## amorphous Ti41Al30Ta29 oxide
r²SCAN results
remark: a learned potential made the glass
DC dielectric constant: 20.0

## amorphous Si0.88Al0.12O0.721N0.813
r²SCAN results
remark: a learned potential made the glass
DC dielectric constant: 6.65

## amorphous Ga52Zn19Si17In12 oxide
r²SCAN results
remark: a learned potential made the glass
DC dielectric constant: 11.0

## amorphous Si0.84Ba0.06B0.05Y0.05O1.328N0.375
r²SCAN results
remark: a learned potential made the glass
DC dielectric constant: 5.75

## amorphous 91.3ZrO2·8.7La2O3
r²SCAN results
remark: a learned potential made the glass
DC dielectric constant: 22.9

## amorphous 59HfO2·28BaO·13GeO2
r²SCAN results
remark: a learned potential made the glass
DC dielectric constant: 14.9

## amorphous 55.5In2O3·31.9GeO2·12.6Ga2O3
r²SCAN results
remark: a learned potential made the glass
DC dielectric constant: 14.1

## amorphous Ge50Si20Se30
r²SCAN results
remark: a learned potential made the glass
DC dielectric constant: 16.8

## amorphous 77.3SiO2·22.7Y2O3
r²SCAN results
remark: a learned potential made the glass
DC dielectric constant: 8.43

## amorphous Zr84Y16 oxide
r²SCAN results
remark: a learned potential made the glass
DC dielectric constant: 22.9

## amorphous Si0.58Mg0.37Zr0.05O1.145N0.323
r²SCAN results
remark: a learned potential made the glass
DC dielectric constant: 8.08

## amorphous 36.3Nb2O5·34.1GeO2·11.9La2O3·17.8TiO2
r²SCAN results
remark: a learned potential made the glass
DC dielectric constant: 18.9

## amorphous 41.9In2O3·29.1Ga2O3·29.1SnO2
r²SCAN results
remark: a learned potential made the glass
DC dielectric constant: 14.0

## amorphous 58.1TiO2·25.6SiO2·8.7Nb2O5·7.6Ta2O5
r²SCAN results
remark: a learned potential made the glass
DC dielectric constant: 16.4

## amorphous Ge16As11Se73
r²SCAN results
remark: a learned potential made the glass
DC dielectric constant: 8.88

## amorphous 46.1ZrO2·41.6HfO2·12.4La2O3
r²SCAN results
remark: a learned potential made the glass
DC dielectric constant: 22.1

## amorphous Si86La14 oxynitride with 6% N
r²SCAN results
remark: a learned potential made the glass
DC dielectric constant: 6.48

## amorphous Si68B20Mg12 oxynitride with 55% N
r²SCAN results
remark: a learned potential made the glass
DC dielectric constant: 6.62

## amorphous Ge7Se73S20
r²SCAN results
remark: a learned potential made the glass
DC dielectric constant: 8.21

## amorphous 93HfO2·7SiO2
r²SCAN results
remark: a learned potential made the glass
DC dielectric constant: 17.1

## amorphous 41.3La2O3·39.1TiO2·15.9HfO2·3.6Ta2O5
r²SCAN results
remark: a learned potential made the glass
DC dielectric constant: 24.3

## amorphous Sn11Ge12Te39Se38
r²SCAN results
remark: a learned potential made the glass
DC dielectric constant: 18.8

## amorphous As35Se65
r²SCAN results
remark: a learned potential made the glass
DC dielectric constant: 10.8

## amorphous 69.9SiO2·22.7B2O3·7.4GeO2
r²SCAN results
remark: a learned potential made the glass
DC dielectric constant: 3.70